Simulation summary

Fe3Si4 (space group C2/m) | r²SCAN+rVV10 | net spin moment: 0.74 Bohr magnetons per atom
Ti2Se (space group C2/m), (100) surface, 6.9 Å film | SevenNet-0 (machine-learned potential) | surface energy per unit area: 0.74 J m-2